DFT results

r2SCAN+rVV10 predicts that tetrakis(dimethylamido)molybdenum adsorbed on a full inhibitor layer of (dimethylamino)trimethylsilane (bound by SiMe3(NMe2) + H* → SiC3H9* + C2H7N; 2.8 per nm²), less one molecule per cell, on a-SiO$_{2}$ with an OH site density of 4.1 sites/nm² (surface cell area 1.45 nm²) (remark: not checked against measurements; one patch of a glass that a learned potential made; the slab has a lower form) has a molecular adsorption energy (negative if bound) of -0.70 eV. optB88-vdW//r2SCAN+rVV10 gives MoCl5 adsorbed on a full inhibitor layer of trimethylamine (bound by NMe3 → C3H8N* + ½ H2; 3.4 per nm²), less one molecule per cell, on clean W(110) surface (surface cell area 1.48 nm²) (remark: not checked against measurements) a molecular adsorption energy (negative if bound) of -4.12 eV. optB88-vdW//r2SCAN+rVV10 predicts that WCl5 adsorbed on a full inhibitor layer of acetylacetone (enol) (bound by Hacac + NH2* → C5H7O2* + NH3; 3.4 per nm²) on non-crystalline Si$_{3}$N$_{4}$ with 4.3 surface NH$_{2}$ and 4.3 surface NH per square nanometer (surface cell area 1.16 nm²) (remark: not checked against measurements; one patch of a glass that a learned potential made; the slab has a lower form) has a molecular adsorption energy (negative if bound) of -1.75 eV. rev-vdW-DF2//r2SCAN+rVV10 predicts that trimethylaluminium adsorbed on a full inhibitor layer of bis(dimethylamino)dimethylsilane (bound by SiMe2(NMe2)2 → SiC6H17N2* + ½ H2; 1.9 per nm²), less one molecule per cell, on bare Ru(0001) (1.57 nm² cell) (remark: not checked against measurements) has a molecular adsorption energy (negative if bound) of -1.63 eV.